Simulation summary

According to transition-state theory on rev-vdW-DF2//r2SCAN+rVV10, the etch step (*Ge)2(*GeCl)GeCl + Br2(g) → (*Ge)2GeBrCl + *GeBrCl (Br2 breaking the Ge-Ge dimer bond) on Cl/Ge(100)-(2×1) with Cl-Ge-Ge-Cl dimers (periodic slab with a lateral area of 1.28 nm²) (remark: r2SCAN+rVV10 missed its lab check on barriers; a lower path may exist) has a log₁₀[r(1 Torr, 25 °C)/s⁻¹] for reaction from the gas phase (r per free site) of -0.1, a log₁₀[r(1 Torr, 250 °C)/s⁻¹] for reaction from the gas phase (r per free site) of 0.8, a log₁₀[r(1 Torr, 600 °C)/s⁻¹] for reaction from the gas phase (r per free site) of 1.4, a log10 k (k in s⁻¹, reaction from the adsorbed state, 25 °C) of 7.2 and a log10 k (k in s⁻¹, reaction from the adsorbed state, 250 °C) of 9.2. According to transition-state theory on ωB97M-V//r2SCAN+rVV10 with a CCSD(T) cluster correction, the etch step (*O)2(*SiH)SiF + HF(g) → (*O)2SiF2 + *SiH2 (HF breaking the Si-Si dimer bond; O inserted in two of its back bonds) on (2×1)-reconstructed Si(100) carrying one H on every dimer atom (lateral cell area of 1.18 nm²) (remark: r2SCAN+rVV10 missed its lab check on barriers) has a log10 of the rate of passing over the activation barrier in s⁻¹ per available site, gas reactant at 1 Torr, 25 °C of -23.7, a log10 of the rate of passing over the activation barrier in s⁻¹ per available site, gas reactant at 1 Torr, 250 °C of -12.3, a log10 of the rate of passing over the activation barrier in s⁻¹ per available site, gas reactant at 1 Torr, 600 °C of -6.1, a log10 of the surface reaction rate constant in s⁻¹ at 25 °C, from the adsorbed state of -18.0 and a log10 of the surface reaction rate constant in s⁻¹ at 250 °C, from the adsorbed state of -5.2. According to transition-state theory on ωB97M-V//r2SCAN+rVV10, the ligand transfer F* + SiCl2(CH3)2 → Cl* + SiFCl(CH3)2, which hands Cl to a top Mg atom (originally bonded to 5 F) on MgF2(110) surface (lateral cell area of 1.58 nm²) (remark: r2SCAN+rVV10 missed its lab check on barriers) has a log10 of the rate of passing over the activation barrier in s⁻¹ per available site, gas reactant at 1 Torr, 150 °C of 1.0, a log10 of the rate of passing over the activation barrier in s⁻¹ per available site, gas reactant at 1 Torr, 250 °C of 0.9, a log10 of the rate of passing over the activation barrier in s⁻¹ per available site, gas reactant at 1 Torr, 350 °C of 0.8, a log10 of the surface reaction rate constant in s⁻¹ at 150 °C, from the adsorbed state of 1.3, a log10 of the surface reaction rate constant in s⁻¹ at 250 °C, from the adsorbed state of 3.4 and a log10 of the surface reaction rate constant in s⁻¹ at 350 °C, from the adsorbed state of 4.7. At the transition-state theory on HSE06-D3(BJ)//r2SCAN+rVV10 with a ωB97M-V cluster correction level, the etch step Cl2(g) → Cl (held as an anion, near the surface but with no covalent bond to it) + Cl (on the site's own Si and its neighbour Ge), with the surface's Si-Ge parted (the first reaction of Cl2 near the Si-Si back bond of (*Ge)(*GeCl)(*Si)SiCl) on Si0.5Ge0.5(100)-(2×1), with one Cl on each dimer atom (1.22 nm² cell) (remark: r2SCAN+rVV10 missed its lab check on barriers; another bond may react more easily; one random arrangement of the alloy) shows a log10 of the rate of passing over the activation barrier in s⁻¹ per available site, gas reactant at 1 Torr, 25 °C of -10.8, a log10 of the rate of passing over the activation barrier in s⁻¹ per available site, gas reactant at 1 Torr, 250 °C of -5.1, a log10 of the rate of passing over the activation barrier in s⁻¹ per available site, gas reactant at 1 Torr, 600 °C of -1.9, a log10 of the surface reaction rate constant in s⁻¹ at 25 °C, from the adsorbed state of -3.6 and a log10 of the surface reaction rate constant in s⁻¹ at 250 °C, from the adsorbed state of 3.0.